First-principles data

1. Ti3WGe4Si4 (space group P2), Ta substituting for Ti (next to 6 Ge, 4 Si, 2 Ti and 2 W), 1 in 6: OFR2 (remark: doubtful: it includes the strain energy of another functional's geometry) substitution energy 0.7 eV
2. Cu3Mo2O9 (space group P-1), Br substituting for O (site 3 of 9), 1 in 18: hybrid DFT (HSE06) (remark: doubtful: it includes the strain energy of another functional's geometry) substitution energy 3.0 eV
3. LiNbO2 (space group P63/mmc), Mg substituting for Nb, 1 in 8: DFT (r2SCAN) substitution energy 1.9 eV
4. Zr₁₀Si₇ (space group P-31m, #162), arsenic substituting for silicon (As(Si)) (6-fold site), sublattice concentration 1/21: hybrid DFT (HSE06) substitution energy -1.4 eV
5. HfMoN (space group P4/nmm), O substituting for N, 1 in 8: DFT (PBEsol) substitution energy -1.5 eV
6. NbMo₃S₄Se₄ (space group Pmm2, #25), iodine substituting for sulfur (I(S)) (next to 3 Mo), sublattice concentration 1/16: r²SCAN+D3(BJ)-ATM substitution energy 1.1 eV
7. V₇Ge (space group Pm-3, #200), indium substituting for germanium (In(Ge)), sublattice concentration 1/4: vdW-DF2 (remark: doubtful: it includes the strain energy of another functional's geometry) substitution energy 1.8 eV
8. Cr3Si-type V₃Pt, tantalum substituting for vanadium (Ta(V)), sublattice concentration 1/24: OFR2 (remark: doubtful: it includes the strain energy of another functional's geometry) substitution energy 0.2 eV